Computed values

According to RPBE ΔSCF on r2SCAN+rVV10 geometries, a C atom (in C4H11NSi; bonded to 2 H, N and C; one of 2 alike) of reacted SiH3(NEt2) (split into C4H11NSi (on O and Ru) and 2 × H (on Ru)) on O-precovered Ru(0001) (0.25 ML, hcp sites, 2×2) (coverage 0.99 per nm²) (remark: not checked against measurements; other products may be lower) has a core-level C 1s binding-energy shift (relative to C bonded to 2 H, N and C in gaseous SiH3(NEt2), after adding the adsorbate-free surface's work function) of -0.97 eV.
At the RPBE ΔSCF on r2SCAN+rVV10 geometries level, a C atom (in C3NiO3; bonded to O and Ni) of the adsorbed product of the step Ni(CO)4 → Ni(CO)3* + CO* on adsorbate-free Rh(111) (coverage 1.01 per nm²) (remark: not checked against measurements; the product may have lower forms) shows a core-level C 1s binding-energy shift (relative to C bonded to O and Ni in gaseous Ni(CO)4, after adding the adsorbate-free surface's work function) of -2.98 eV.